{"compound": "α-cristobalite SiO2(101) with 4.9 single silanols per nm²", "system": "surface O atom (bonded to H and Si, and to Mn of the adsorbate; donating an H bond to O; 0.1 Å above the adsorbate-free surface's top heavy atom) beside the adsorbed product of the step O-Mn(EtCp)* + HCOOH → O-Mn(O2CH)* + EtCpH (earlier: Mn(EtCp)2 binds at O-H and loses EtCp as EtCpH), coverage 0.61 per nm²", "method": "r2SCAN+rVV10", "remark": "the product may have lower forms", "internuclear distance of the oxygen-hydrogen bond [Å]": 1.04, "internuclear distance of the oxygen-silicon bond [Å]": 1.62, "O–Mn(ads) bond length [Å]": 2.28, "H-to-acceptor separation in the H bond donated to oxygen [Å]": 1.47}
{"compound": "bare zinc-blende ZnS(110)", "system": "O atom (bonded to H and C; donating an H bond to S) of intact adsorbed acetic acid, 0.82 nm⁻² coverage", "method": "r2SCAN+rVV10", "internuclear distance of the oxygen-hydrogen bond [Å]": 0.99, "internuclear distance of the oxygen-carbon bond [Å]": 1.32, "H-to-acceptor separation in the H bond donated to sulfur [Å]": 2.31, "vertical distance above the highest heavy atom of the adsorbate-free surface [Å]": 2.6}
{"compound": "amorphous Al2O3 with 7.2 OH per nm²", "system": "surface O atom (bonded to H and Al, and to Ta of the adsorbate; donating an H bond to O; 0.6 Å below the adsorbate-free surface's top heavy atom) beside intact adsorbed Ta(NMe2)5, coverage 0.45 per nm²", "method": "r2SCAN+rVV10", "remark": "one small patch, and a learned potential made the glass; the surface is metastable, as it has a lower form; partly dissociated, with a bond stretched by over 18%; at best metastable, as a reacted form is lower; a bond of the surface opens", "internuclear distance of the oxygen-hydrogen bond [Å]": 0.97, "internuclear distance of the oxygen-aluminum bond [Å]": 1.86, "O–Ta(ads) bond length [Å]": 2.10, "H-to-acceptor separation in the H bond donated to oxygen [Å]": 1.90}
{"compound": "hydroxylated m-HfO2(001) slab with 7.6 bridge-bonded OH per nm² of surface", "system": "surface O atom (bonded to H and 2 Hf; accepting an H bond from O, donating an H bond to O; 0.2 Å below the adsorbate-free surface's top heavy atom) beside reacted HCOOH (split into CHO2 (on Hf) and H (on O)), 0.95 nm⁻² coverage", "method": "r2SCAN+rVV10", "remark": "other products may be lower", "internuclear distance of the oxygen-hydrogen bond [Å]": 1.01, "length of the shortest oxygen–hafnium bond [Å]": 2.12, "length of the longest oxygen–hafnium bond [Å]": 2.13, "r(H···A) as hydrogen-bond acceptor from O–H [Å]": 1.80, "H-to-acceptor separation in the H bond donated to oxygen [Å]": 1.59}